Computed values

At the rev-vdW-DF2//r2SCAN+rVV10 level, the reaction HBr(g) → Br(surface) + 1/2 H2(g) on W(110) + 14.2 Br/nm² (adsorbed on the bare surface) (0.85 nm^2 surface supercell) (remark: r2SCAN+rVV10 missed its lab check; a rebuilt layer, which a real surface needn't reach) shows a mean reaction energy (from zero up to this coverage) of -1.02 eV.
At the r2SCAN molecular dynamics level, the recoil ejection of H from the surface of H-terminated Si<sub>0.5</sub>Ge<sub>0.5</sub>(100)-(2×1) (one H per dimer atom) after addition of 1.6 HCl per nm² (single trajectory, H bonded to 1 surface Ge atom and 0.49 Å lower than the highest atom, given 3.315 eV of kinetic energy along the outward normal, 1.22 nm² supercell, T = 0 K) shows a gain in potential energy (at 2.26 fs) of 1.04 eV, a gain in potential energy (at 5.29 fs) of 2.31 eV, a gain in potential energy (at 9.86 fs) of 2.83 eV and a gain in potential energy (at 16.39 fs) of 3.04 eV.
At the B3LYP-D4/C-PCM level, the first intermediate in the aqueous cleavage of the Si-C bond of Si(OH)F2-CH3 (a cluster model of a low-k organosilicate) by F⁻ with NH4⁺ (3 further explicit waters, etchant at 1 mol/L, its parts already together, associative path; at this point: adduct) shows a Si-C distance (bond to the leaving group) of 1.863 Å.
At the r2SCAN ΔSCF on r2SCAN+rVV10 geometries level, an O atom (bonded to S, and to Hf of the surface) of intact adsorbed SO2 on amorphous HfO<sub>2</sub> surface at a coverage of 6.7 OH per nm² (adsorbed at an areal density of 0.84/nm²) (remark: not checked against measurements; one small patch, and a learned potential made the glass) shows a core-level O 1s binding-energy shift (relative to O bonded to S in gaseous SO2) of -4.22 eV, an initial-state part of the O 1s shift (relative to O bonded to S in gaseous SO2) of -2.30 eV and a final-state (screening) part of the O 1s shift (relative to O bonded to S in gaseous SO2) of -1.92 eV.
At the ωB97M-V/SMD//B3LYP-D4 level, the oxidation of the Si–Ge bond in SiGe (modeled by the cluster SiH(OH)<sub>2</sub>-GeH<sub>3</sub>) by H<sub>2</sub>O<sub>2</sub> combined with HCl in aqueous solution (3 additional explicit water molecules, 1 M preassociated etchant, stepwise oxidation) (remark: this method missed its lab check; ωB97M-V's barriers for Ge and SiGe are far above those from measured etch rates) shows a Gibbs energy barrier at 25 °C (largest rise from the reactants or any minimum reached first) of 86.6 kJ/mol and a log10 of the Eyring rate per bond in s⁻¹ (25 °C, 1 mol/L of preassociated etchant) of -2.4.
According to HSE06-D3(BJ)//r2SCAN+rVV10 with a ωB97M-V cluster correction, the etch step I(g) → I (on its neighbour Ge), with the surface's Ge-Ge (the named bond) parted, and Ge-H formed (the first reaction of I• near the Ge-Ge dimer bond of (*Ge)2(*GeH)GeI) on Ge(100)-(2×1):H with one H on each dimer atom (1.28 nm^2 surface supercell) (remark: r2SCAN+rVV10 missed its lab check on barriers; a barrierless path may exist; another bond may react more easily; its electronic state is in doubt; semilocal DFT tends to lower or remove radicals' barriers) has a reverse barrier of 0.38 eV.
At the HSE06-D3(BJ)//r2SCAN+rVV10 with a CCSD(T) cluster correction level, the etch step (*N)SiF3 + HF(g) + H2O(g) → *NH + H2O(g) + SiF4(g) (HF breaking the last Si-N back bond, with H2O as the proton's relay; once the site has reacted with 2 HF) on (0001) face of beta-Si<sub>3</sub>N<sub>4</sub> carrying 6.0 OH and 6.0 NH groups per square nanometer (supercell cross-section 1.50 nm²) (remark: r2SCAN+rVV10 missed its lab check on barriers; the adsorbed state has already changed a bond; the reference surface relaxed to a lower form; the surface is metastable, as it has a lower form) shows an activation barrier (from the adsorbed state) of 1.67 eV.
According to PBEsol on HSE06 geometries, a calcium–phosphorus defect pair (Ca<sub>Ga</sub>–P<sub>N</sub>) in GaN (gallium mononitride) (charge 0, spin 1/2, about C3v symmetry, nucleus: Ga with 4 N at 1.91 to 2.01 Å, 5.11 Å from the atom with the most spin, mean of 3 alike) (remark: the isotropic part lacks core polarization) has an isotropic ⁶⁹Ga hyperfine coupling a of -6.25 MHz and an axial ⁶⁹Ga hyperfine coupling b (A∥ = a + 2b) of 1.41 MHz.
At the rev-vdW-DF2 level, Al(CH3)3 adsorbed on Ru(0001) precovered with 5.9 Cl per nm² (1.02 nm² cell) shows a shortest bond from adsorbate Al to surface Ru of 2.55 Å, a shortest bond from adsorbate C to surface Ru of 2.29 Å and a longest Al-C bond length within the adsorbate of 2.13 Å.
According to ωB97M-V/SMD//B3LYP-D4, the Ga(OH)F(H<sub>2</sub>O)-NHGa(OH)<sub>2</sub>(H<sub>2</sub>O) + H<sub>2</sub>O<sub>2</sub>(aq) Ga-N bond-cleavage step without O-O scission, on a cluster model of GaN (3 additional explicit water molecules, 1 M etchant, pathway in which the metal first binds the incoming group) (remark: this method missed its lab check; the change with temperature is unreliable; the metal has fewer neighbors than in many solids, so may react far more easily than its film; the metal may hold too few waters; ωB97M-V's barriers on metals are below measured ones; forms with a further bridge, which can be much lower, were left out) has a Gibbs energy barrier at 80 °C (largest rise from the reactants or any minimum reached first) of 75.7 kJ/mol and a log10 of the Eyring rate per bond in s⁻¹ (80 °C, 1 mol/L of etchant) of 1.7.
According to rev-vdW-DF2, the reaction IrCp(CO)2* → Ir(cyclo[CCHCHCHCH])(CO)2* + H* on Ir(111) precovered with 5.6 CO per nm² (cell cross-section 1.61 nm^2) (remark: this method missed its lab check on clean surfaces' barriers; an adsorbate's ring lies on the surface, and has nearly left its metal) has an activation barrier from the adsorbed reactant of 0.64 eV.
At the DFT-r2SCAN level, a V_N–2H complex near the interface of Si<sub>3</sub>N<sub>4</sub> on the polar Al<sub>0.25</sub>Ga<sub>0.75</sub>N faces (site in Al<sub>0.25</sub>Ga<sub>0.75</sub>N, distance to interface 1 = 1.4 Å, Al<sub>0.25</sub>Ga<sub>0.75</sub>N(0001) metal face next to Si<sub>3</sub>N<sub>4</sub>) (remark: one site in one model; the passivant doesn't stay bonded at the defect; its depth differs with its charge; not checked against measurements) shows a binding energy (positive if bound) relative to 2 free H atoms (charge +3 before and after) of 7.31 eV, a binding energy (positive if bound) relative to 2 free H atoms (charge +2 before and after) of 5.72 eV, a binding energy (positive if bound) relative to 2 free H atoms (Fermi level at the VBM of Al0.25Ga0.75N) of 7.31 eV and a binding energy (positive if bound) relative to 2 free H atoms (Fermi level at mid-gap of Al0.25Ga0.75N) of 4.58 eV.